Simulation summary

Calculations on Au on In's site in zinc-blende InP in F-43m (charge -2) with HSE yield a distance from Au to P (the 4 nearest P) of 2.46 Å and a stretching force constant between Au and P (the 4 nearest P) of 3.2 eV/Å².